First-principles data

DFT-r2SCAN predicts that the Ti–vacancy complex (Ti$_\text{Hf}$–V$_\text{O}$) in monoclinic hafnium oxide has a lowest energy found relative to the nearest pair (charge +2, 3.57 Å apart) of 0.43 eV, a lowest energy found relative to the nearest pair (charge +2, 3.73 Å apart) of 0.50 eV, a lowest energy found relative to the nearest pair (charge +2, 3.92 Å apart) of 0.51 eV, a lowest energy found relative to the nearest pair (charge +2, 4.28 Å apart) of 0.37 eV, a lowest energy found relative to the nearest pair (charge +2, 4.52 Å apart) of 0.43 eV and a lowest energy found relative to the nearest pair (charge +2, 4.77 Å apart) of 0.47 eV.
DFT-r2SCAN predicts that the Al–P complex (Al$_\text{Ga}$–P$_\text{N}$) in gallium nitride (GaN) has a lowest energy found relative to the nearest pair (charge 0, 3.23 Å apart) of -0.22 eV, a lowest energy found relative to the nearest pair (charge 0, 3.73 Å apart) of -0.25 eV, a lowest energy found relative to the nearest pair (charge 0, 3.74 Å apart) of -0.26 eV and a lowest energy found relative to the nearest pair (charge 0, 4.54 Å apart) of -0.29 eV.